LDA gives MnCo$_{3}$PbSn$_{3}$ (R3, rhombohedral) a density of states within about 0.2 eV of the Fermi level of 0.853 states/eV per atom, a spin polarisation near the Fermi level of -54.52 % and a largest spin moment on one atom of 2.255 μB.
rev-vdW-DF2 predicts that CrSe2 (P-3m1) (-3% biaxial strain in the (0001) plane) has a density of states within about 0.2 eV of the Fermi level of 0.608 states/eV per atom, a mean Fermi velocity of 3.333 10⁵ m/s, a spin polarisation near the Fermi level of 76.73 %, a largest spin moment on one atom of 2.403 μB, an energy relative to the unstrained cell of 13.55 meV/atom and a mean in-plane stress, positive in tension of -3.652 GPa.
PBEsol predicts that ZrNbCrN$_{3}$ (Imm2, orthorhombic) (lattice fixed to that of TaNbCrN$_{3}$) has a density of states within about 0.2 eV of the Fermi level of 0.456 states/eV per atom, a spin polarisation near the Fermi level of 7.88 % and a largest spin moment on one atom of 2.112 μB.
PBE+D3(BJ) gives β-brass (CuZn) a density of states within about 0.2 eV of the Fermi level of 0.244 states/eV per atom and a mean Fermi velocity of 13.52 10⁵ m/s.
PBE predicts that L12 PdCu$_{3}$ has a density of states within about 0.2 eV of the Fermi level of 0.366 states/eV per atom.
PBEsol predicts that Ge$_{2}$SiC (Cm, monoclinic) (+4.5% strain applied along the [001] axis) has a density of states within about 0.2 eV of the Fermi level of 0.120 states/eV per atom, an energy relative to the unstrained cell of 14.33 meV/atom and a uniaxial stress, positive in tension of 6.667 GPa.
r2SCAN predicts that SnReS$_{2}$Se$_{2}$ (P3m1, trigonal) (under biaxial strain of +0.5% in the (0001) plane) has a density of states within about 0.2 eV of the Fermi level of 0.365 states/eV per atom.
PBE predicts that RuNi$_{3}$Ge$_{2}$Si$_{2}$ (Pm, monoclinic) (under biaxial strain of -2% in the (001) plane) has a density of states within about 0.2 eV of the Fermi level of 0.269 states/eV per atom, an energy relative to the unstrained cell of 9.100 meV/atom and a mean in-plane stress, positive in tension of -5.557 GPa.
PBE+D3(BJ) gives MoReS$_{2}$Se$_{2}$ (P$\bar{6}$m2, hexagonal) (+1% uniaxial deformation along [1$\bar{1}$00], cell otherwise fixed) a density of states within about 0.2 eV of the Fermi level of 0.414 states/eV per atom, an energy relative to the unstrained cell of 0.882 meV/atom and a uniaxial stress, positive in tension of 1.714 GPa.
PBE gives NbW$_{2}$ (I4/mmm, tetragonal) a density of states within about 0.2 eV of the Fermi level of 0.392 states/eV per atom and a mean Fermi velocity of 8.391 10⁵ m/s.
LDA gives Cr3Ru3P2 (Pm) (on the lattice of Mo3Ru3P2) a density of states within about 0.2 eV of the Fermi level of 0.848 states/eV per atom and a largest spin moment on one atom of 0.013 μB.
PBE predicts that ZnAl2 (I4/mcm) has a density of states within about 0.2 eV of the Fermi level of 0.360 states/eV per atom.
PBE+D3(BJ) gives RbCeOSe (Pmm2, orthorhombic) a density of states within about 0.2 eV of the Fermi level of 1.224 states/eV per atom, a mean Fermi velocity of 0.451 10⁵ m/s, a spin polarisation near the Fermi level of 97.87 % and a largest spin moment on one atom of 0.869 μB.
AM05 predicts that LaRhGe$_{3}$ (I4mm, tetragonal) (+2.4% biaxial strain parallel to (110), zero out-of-plane strain) has a density of states within about 0.2 eV of the Fermi level of 0.333 states/eV per atom.
PBE gives D022 TiAl$_{3}$ (I4/mmm, tetragonal) (under an applied pressure of 4.5 GPa) a density of states within about 0.2 eV of the Fermi level of 0.417 states/eV per atom and a mean Fermi velocity of 4.727 10⁵ m/s.
LDA predicts that CdHgAsF (P-6m2) has a density of states within about 0.2 eV of the Fermi level of 0.164 states/eV per atom and a mean Fermi velocity of 5.993 10⁵ m/s.
PBE gives TiV2WN4 (Pmm2) (+0.8% biaxial strain in the (001) plane) a density of states within about 0.2 eV of the Fermi level of 0.140 states/eV per atom, an energy relative to the unstrained cell of 2.724 meV/atom and a mean in-plane stress, positive in tension of 5.980 GPa.
r2SCAN predicts that ZrTe (P$\bar{6}$m2, hexagonal) (remark: doubtful) has a density of states within about 0.2 eV of the Fermi level of 0.145 states/eV per atom.
PBEsol predicts that AgAu$_{4}$Al (P$\bar{6}$m2, hexagonal) (lattice fixed to that of AgAu$_{4}$In) has a density of states within about 0.2 eV of the Fermi level of 0.297 states/eV per atom.
PBE predicts that VSiCSn (Pmm2) (remark: not the ground state; doubtful) has a density of states within about 0.2 eV of the Fermi level of 0.784 states/eV per atom and a mean Fermi velocity of 2.239 10⁵ m/s.
LDA (VWN) predicts that TaAl (P4/mmm, tetragonal) (remark: doubtful) has a density of states within about 0.2 eV of the Fermi level of 0.365 states/eV per atom.
PBEsol gives Ti2Nb3N5 (C2/m) (+2% uniaxial strain along [100], other dimensions held) a density of states within about 0.2 eV of the Fermi level of 0.432 states/eV per atom, an energy relative to the unstrained cell of 5.635 meV/atom and a uniaxial stress, positive in tension of 9.263 GPa.
PBE predicts that Pd$_{2}$SeTe (P$\bar{6}$m2, hexagonal) (+2% biaxial strain parallel to (11$\bar{2}$0), zero out-of-plane strain) has a density of states within about 0.2 eV of the Fermi level of 0.570 states/eV per atom, an energy relative to the unstrained cell of 10.32 meV/atom and a mean in-plane stress, positive in tension of 3.850 GPa.
PBE+D3(BJ) predicts that AuTe2I (Pmma) (+1.5% biaxial strain in the (010) plane) (remark: doubtful) has a density of states within about 0.2 eV of the Fermi level of 0.104 states/eV per atom.